Computed values

AlInAs2(112) (P-4m2) [zincblende (110)]/AlGaAs2(100) (P-4m2) [zincblende (110)] heterojunction, lattice match 3 | r2SCAN+rVV10 with dielectric-dependent hybrid r2SCAN band edges (remark: not checked against measurements) | valence band offset of AlInAs2 with respect to AlGaAs2: 0.13 eV | conduction band offset of AlInAs2 with respect to AlGaAs2: -0.14 eV
F-43m BeTe(110) on C2/m Al2O3(100) | r2SCAN+rVV10 | separation work: 0.25 J m⁻² | minimum interfacial distance: 3.38 Å | dipole-induced potential shift at the interface: -0.35 eV
Mg0.3125Zn0.6875O/Mg0.125Zn0.875O on GaN(0001) | HSE06 with spin–orbit coupling | conduction band offset of Mg0.125Zn0.875O with respect to Mg0.3125Zn0.6875O: -0.268 eV | calculated bandgap of Mg0.3125Zn0.6875O: 3.141 eV | calculated bandgap of Mg0.125Zn0.875O: 2.728 eV
Co2B(101) (I4/mcm) deposited on CuTe(001) (Pmmn) | r2SCAN+rVV10 | separation work: 1.26 J m⁻² | minimum interfacial distance: 2.49 Å | contact potential difference: -0.16 eV